DFT results

According to HSE06 ΔSCF on r²SCAN+rVV10 geometries, a surface Y atom (bonded to 4 O and 2 F, and to Cl of the adsorbate; 0.9 Å below the adsorbate-free surface's top heavy atom) beside reacted SiMe3Cl (split into C3H9Si (on O) and Cl (on Y)) on fluorinated (111) surface of cubic bixbyite Y<sub>2</sub>O<sub>3</sub> with 3.1 bridging F atoms per nm² (adsorbed at a surface density of 0.52 × 10¹⁴ per cm²) (remark: its lab check passed, but had no case like this; its calibration, in a metal, may not carry over; other products may be lower; less sure for a transition metal in a compound) has an Y 3d5/2 binding energy (referenced to the vacuum level of the adsorbate-free surface, calibrated to one measured line) of 161.76 eV.